{"formula": "Ga1 Ir1 Ru1 Y2", "sg": "Imm2, orthorhombic", "xc": "r2SCAN", "11 component of the elastic stiffness tensor in Voigt notation [GPa]": 177, "12 component of the elastic stiffness tensor in Voigt notation [GPa]": 86.1, "13 component of the elastic stiffness tensor in Voigt notation [GPa]": 129, "22 component of the elastic stiffness tensor in Voigt notation [GPa]": 176, "23 component of the elastic stiffness tensor in Voigt notation [GPa]": 73.0, "33 component of the elastic stiffness tensor in Voigt notation [GPa]": 214}